Computed values

| formula | space group | theory | atomic volume [Å³/atom] |
|---|---|---|---|
| ordered Zr$_{0.5}$Ti$_{1.5}$B | Cm, No. 8 | optB88-vdW | 14.0 |